Calculated properties

We ran PET-OMat-S (machine-learned potential) on UCs2I6 (Fm-3m, No. 225) and found that its Poisson's ratio (Voigt–Reuss–Hill average) is 0.248, its longitudinal sound velocity v_l (polycrystalline) is 1.670 km s⁻¹, its v_t (polycrystal) is 0.967 km s⁻¹ and its Debye temperature from elastic constants is 86.23 K.
We ran DFT-PBEsol on PtRb2Te2 (Immm, No. 71) and found that its calculated band gap is 0.87 eV.
We ran DFT-PBEsol on the (11-20) surface of BaVAsO6 (P312) (5.0 Å film) and found that its ionization energy is 7.75 eV.
We ran SCAN+rVV10 on Cu4Pt3 (100) (C2/m, No. 12) (10.4-Å-thick slab) and found that its E_vac − E_F is 4.95 eV.
When Sn2In3Mg (Cmmm, No. 65) is calculated with DFT-HSE06 (remark: doubtful: it includes the strain energy of another functional's geometry), the E_f is 0.02 eV per atom.
When OsMn4Ge (Cmmm, No. 65) is calculated with DFT-r2SCAN, the DOS within ~0.4 eV of E_F is 0.657 states/eV per atom, the degree of spin polarisation around E_F is 0.71 % and the maximum site-projected spin moment is 3.462 μ_B.
When Ni8N (111) (Fm-3m, No. 225) (16.4-Å-thick slab) is calculated with DFT-HSE06, the calculated band gap is 0.00 eV.
We ran DFT-r2SCAN on In8Ag (I4/mmm, No. 139) and found that its mean atomic volume is 24.9 Å³/atom.
We ran DFT-r2SCAN on Hf at the Ba position in Ti2LaBaO5 (P4/mmm, No. 123) (1-in-4 replacement) and found that its DOS within ~0.4 eV of E_F is 0.486 states/eV per atom.
We ran DFT-r2SCAN on a neutral Te vacancy (4-fold site) in RbTbCdTe3 (Cmcm) (36-atom cell) (remark: not the ground state) and found that its net spin magnetization integrated over the cell is 36 μ_B and its maximum site-projected spin moment is 5.819 μ_B.
When AuK4Br2Cl (P2/m, No. 10) is calculated with DFT (LDA), the E_f is -1.61 eV per atom.
When ZnRh2B (110) (Cmcm, No. 63) (13.9-Å-thick slab) is calculated with optPBE-vdW (remark: doubtful: it includes the strain energy of another functional's geometry), the surface energy γ is 2.03 J m⁻².
We ran DFT-r2SCAN on Nb2LuYO8 (P2, No. 3) and found that its lattice parameter a is 5.082 Å, its lattice constant b is 5.397 Å and its cell length c is 5.285 Å.
When a substitutional Al impurity in Au (Im-3m, No. 229) (1-in-32 replacement) is calculated with DFT-PBEsol, the DOS within ~0.4 eV of E_F is 0.287 states/eV per atom.
We ran r2SCAN+SOC on TiHfSi (P4/nmm, No. 129) and found that its E_f is -0.78 eV per atom.
We ran DFT-r2SCAN on Zn substituting for Mg (site 1 of 2) in Mg3CrPt12 (P4/mmm) (1 in 6) and found that its lattice parameter a is 3.913 Å, its cell length c is 15.69 Å, its avg. dopant–NN distance (12 neighbors) is 2.759 Å and its volumetric strain based on volume per atom is -0.285 %.
When Sn2Ir2Ti2LiNa (P-4m2, No. 115) is calculated with r2SCANh, the threshold energy for strong absorption (10 per micrometer) is 2.279 eV, the power reflection coefficient at 589 nm is 45.89 %, the index of refraction at 589 nm is 5.200, the extinction coefficient at 589 nm is 0.037, the index of refraction at 193 nm is 1.613 and the extinction coefficient at 193 nm is 2.462.
We ran DFT-r2SCAN on Al5InSb6 (Pm, No. 6) and found that its lattice parameter a is 7.643 Å, its lattice constant b is 4.417 Å and its cell length c is 10.81 Å.
When P substituting for S (next to 3 Sn) in WSn3S4Se4 (R3m) (1 in 8) is calculated with LDA+SOC, the substitution energy is 1.55 eV.
We ran HISS on a (100) film of Pd7In (about 8 Å thick, with Al for the outermost In) and found that its E_vac − E_F is 5.08 eV.
When P at the Cu position (4-fold site) in Cu4O3 (I4_1/amd, No. 141) (1-in-16 replacement) is calculated with DFT-PBEsol, the DOS within ~0.4 eV of E_F is 0.418 states/eV per atom, the degree of spin polarisation around E_F is -2.15 %, the net spin magnetization integrated over the cell is 0.243 μ_B and the maximum site-projected spin moment is 0.326 μ_B.
When InAgMgSeS2 (Cm, No. 8) is calculated with DFT (LDA), the mean atomic volume is 24.1 Å³/atom.
We ran optPBE-vdW on Au at the Hf position in rock salt HfC (1-in-16 replacement) and found that its DOS within ~0.4 eV of E_F is 0.188 states/eV per atom.
When a neutral Zr-on-Au antisite in ZrAuInSn (Pmmm) (32-atom cell) is calculated with DFT-HSE06, the DOS within ~0.4 eV of E_F is 0.383 states/eV per atom.
We ran HISS on Sn4S7Te (Pm, No. 6) and found that its DOS within ~0.4 eV of E_F is 0.030 states/eV per atom.
When Ga4AlInPAs5 (Cm, No. 8) is calculated with TPSS (remark: doubtful: it includes the strain energy of another functional's geometry), the alloy formation enthalpy from the Cm parent compounds InAl5PAs5 and InGa5PAs5 is -0.898 meV atom⁻¹.
We ran DFT-r2SCAN on Ga3Al3P5As (P1, No. 1) and found that its mean atomic volume is 20.8 Å³/atom.
We ran DFT-r2SCAN on MgZn3Se2TeS (Cm) and found that its v_t (polycrystal) is 2.352 km s⁻¹ and its Debye temperature from elastic constants is 271.2 K.
When a neutral O-site vacancy (site 7 of 9) in LuLa5O9 (P3m1, No. 156) (relative to the pure elements, supercell of 45 atoms) is calculated with DFT-r2SCAN (remark: doubtful: it includes the strain energy of another functional's geometry), the E_form is 6.88 eV.
We ran DFT-PBEsol on Al2ZnPt3Zr3 (010) (Amm2, No. 38) (18.3-Å-thick slab) and found that its DOS within ~0.2 eV of E_F is 0.650 states/eV per atom.
We ran r2SCAN+rVV10 on a neutral Ra-site vacancy in IrRaNaH6 (F-43m, No. 216) (relative to the pure elements, supercell of 36 atoms) and found that its E_form is 8.56 eV.
When AlCaSiN3 (100) (P2_1, No. 4) (4.9-Å-thick slab) is calculated with DFT-r2SCAN, the CBM depth below vacuum is 1.08 eV.